Calculated properties

Formula & Symmetry & System & Theory & Remark & Δρ$_⊥$/ρ$_0$ (orbital, averaged over three axes, Bλ = 100 T·nm) [%] & Δρ$_⊥$/ρ$_0$ (orbital, averaged over three axes, Bλ = 1000 T·nm) [%] & Orbital contribution to the longitudinal magnetoresistance at Bλ = 100 T nm, averaged over x, y and z [%] & Orbital contribution to the longitudinal magnetoresistance at Bλ = 1000 T nm, averaged over x, y and z [%] \\
\hline
La$_5$Pb$_3$As & P6$_3$/mcm & relaxed using the r2SCAN functional & LAK + Boltzmann transport with a constant mean free path & not checked against measurements; its Fermi surface is small, so slight doping could change this greatly & 8.3 & 230 & 2.7 & 22 \\
Sr$_2$Cu$_6$P$_5$ & I4/mmm & relaxed using the r2SCAN functional & r²SCAN + spin-orbit coupling + Boltzmann transport with a constant mean free path & not checked against measurements & 3.7 & 85 & 0.80 & 14 \\
Ti$_5$CuSb$_3$ & P6$_3$/mcm & relaxed using the r2SCAN functional & r²SCAN + spin-orbit coupling + Boltzmann transport with a constant mean free path & not checked against measurements & 3.5 & 65 & 1.2 & 18 \\
C40 TaSi$_2$ & - & relaxed using the r2SCAN functional & PBEsol + Boltzmann transport with a constant mean free path & not checked against measurements & 0.66 & 26 & 0.47 & 19 \\
Y2RhSi3 & P63/mmc & r2SCAN structure & LAK + Boltzmann transport with a constant mean free path & not checked against measurements & 4.6 & 100 & 2.0 & 23 \\
Nb$_2$Be$_{17}$ & R$\bar{3}$m & relaxed using the r2SCAN functional & PBEsol + Boltzmann transport with a constant mean free path & not checked against measurements & 1.8 & 46 & 1.2 & 34 \\
ScRe$_2$O$_6$ & P2$_1$/c & relaxed using the r2SCAN functional, b the shortest axis and a the longest & PBEsol + Boltzmann transport with a constant mean free path & not checked against measurements & 1.5 & 53 & 0.84 & 22 \\
La$_2$Ni$_2$In & P4/mbm & relaxed using the r2SCAN functional & HSE06 + Boltzmann transport with a constant mean free path & not checked against measurements & 3.4 & 70 & 1.4 & 22 \\
fluorite-type LuH$_2$ & Fm$\bar{3}$m & relaxed using the r2SCAN functional & LAK + Boltzmann transport with a constant mean free path & not checked against measurements & 0.055 & 4.8 & 0.058 & 4.8 \\
Na$_5$Sn$_2$ & R$\bar{3}$m & relaxed using the r2SCAN functional & PBEsol + Boltzmann transport with a constant mean free path & not checked against measurements & 0.57 & 25 & 0.29 & 15 \\
LaMg$_4$Cu & P$\bar{6}$2m & relaxed using the r2SCAN functional & PBEsol + Boltzmann transport with a constant mean free path & not checked against measurements & 4.3 & 93 & 2.5 & 37 \\
rock-salt LuTe & Fm$\bar{3}$m & relaxed using the r2SCAN functional & r²SCAN + Boltzmann transport with a constant mean free path & not checked against measurements; without dispersion, so weakly bound layers or chains may lie too far apart; the lattice has imaginary phonons at 295 K in one or more functionals & 0.81 & 14 & 0.46 & 3.2 \\